First-principles data

formula & symmetry & system & functional & remark & result & expt. \\
\hline
Mg₂TaN₃ & C2/m & - & r2SCAN meta-GGA & - & lattice constant a 5.350 Å; lattice constant b 9.251 Å; lattice constant c 5.351 Å; density 7.232 g/cm³; mean distance to the nearest neighbour 2.127 Å; β of the conventional cell 109.6 ° & - \\
Sc2SnSi3O11 & P1 & - & rVV10 & without LO-TO splitting & highest zone-center phonon frequency 1018 cm-1 & - \\
Mg₅SSe₄ & R3m & - & r2SCAN meta-GGA & - & volume 25.5 Å³/atom & - \\
CsGaH₄ & F4̄3m & - & SCAN0 & - & calculated smallest direct gap 6.736 eV & - \\
CuHg₂InTe₄ & I4̄2m & - & PET-OMAD-S (machine-learned potential) & - & elastic constant C44 20.59 GPa; Poisson's ratio (Hill average) 0.355; longitudinal speed of sound in a polycrystal 2.983 km/s; transverse speed of sound in a polycrystal 1.415 km/s; elastic Debye temperature 149.1 K & - \\
AlB₂N₂P & I4̄m2 & - & DFT-LDA & - & mean electron effective mass 0.35 m_e & - \\
Zr₂FeRh & Cmmm & - & DFT (PBEsol) & doubtful: it relaxed to a cell whose proportions differ from the given one's by over 8% & net magnetic moment 0.18 μB/atom & - \\
ScPdCoGa & F4̄3m & - & r2SCAN meta-GGA & not the ground state & volume 14.8 Å³/atom & - \\
PtAgCu6 & P4/mmm & - & HSE06 hybrid DFT & - & density of states within about 0.2 eV of the Fermi level 0.172 states/eV per atom & - \\
PdF4 & Fdd2 & +0.8% biaxial strain in the (001) plane & r2SCAN meta-GGA & - & energy relative to the unstrained cell 0.474 meV/atom; mean in-plane stress, positive in tension 0.761 GPa & - \\
MgZn₅Se₆ & Cm & - & HSE06 hybrid DFT & - & volume 23.7 Å³/atom & - \\
Ba3V2O8 & R-3m & -1.5% biaxial strain in the (0001) plane, other dimensions held & DD-r2SCANH & - & calculated band gap 6.66 eV & unstrained Ba3V2O8 (rhombohedral, R-3m): optical gap = 4.0 eV (fundamental absorption boundary, optical absorption) \\
VZrTaO₆ & P4₂nm & - & PET-OMat-S (machine-learned potential) & - & bulk modulus 201 GPa & - \\
Rb₂InBiI₆ & R3 & at 1 GPa & DSH & - & calculated smallest direct gap 1.091 eV & - \\
beta-molybdenum diboride & - & at 5 GPa & DFT (PBEsol) & without LO-TO splitting & highest zone-center phonon frequency 949 cm-1 & - \\
Al₂AsSb & P3m1 & +1% equibiaxial strain in (0001) & r2SCAN meta-GGA & - & calculated smallest direct gap 0.672 eV & - \\
ScPdNiIn & F4̄3m & - & BLYP & - & volume 17.5 Å³/atom & - \\
Li₂NaTa₃O₉ & P3̄m1 & - & DFT (PBEsol) & - & formation energy -2.65 eV/atom & - \\
LiLuC2O6 & R-3 & - & r2SCAN meta-GGA & - & volume 10.4 Å³/atom & - \\
Ca₃NbO₄ & P2/c & at the lattice parameters of Ca₃VO₄ & DFT (PBEsol) & without LO-TO splitting & highest zone-center phonon frequency 494 cm-1 & - \\
indium monosulfide (InS) & Fmm2 & - & SevenNet-l3i5+D3(BJ) (machine-learned potential) & - & formation energy -0.60 eV/atom & InS (Pnnm): formation enthalpy = -140.6 kJ/mol, or -0.7286 eV/atom (298 K) \\
Be₂Zn₃S₄Se & I4̄m2 & - & vdW-DF2 & - & mean electron effective mass 0.22 m_e & - \\
Ag₄SrSb₂ & R3̄m & - & PET-OMat-S (machine-learned potential) & without LO-TO splitting & highest zone-center phonon frequency 134 cm-1 & - \\
RuNiCuAl₂ & I4mm & - & SevenNet-l3i5 (machine-learned potential) & without LO-TO splitting & highest zone-center phonon frequency 379 cm-1 & - \\